Task: estimate the rev-vdW-DF2 result for bond cleavage in CH3OH* to yield CH3O* and H* on Ru(10-15) with an acetylacetonate adlayer of 1.8 ligands nm⁻² (1.69 nm² cell, acac: acetylacetonate) (remark: this method missed its lab check on clean surfaces' barriers; the barrier may be too high, as the path starts above the reactants' lowest state; the clean surface's cell may differ in width).
Answer: ΔΔE_TS (covered − clean, each vs. gas phase) 0.37 eV

Q: What does optB88-vdW//rev-vdW-DF2 give for bond cleavage in CH3CH2OH* to yield CH3CHOH* and H* on Mo(110) with an acetylacetonate adlayer of 2.3 ligands nm⁻² (1.75 nm² cell, acac: acetylacetonate) (remark: the same calculation in rev-vdW-DF2 missed its lab check on clean surfaces' barriers; the layer has a lower arrangement that the search missed; the clean surface's cell may differ in width)?
A: The ΔΔE_TS (covered − clean, each vs. gas phase) is 0.46 eV.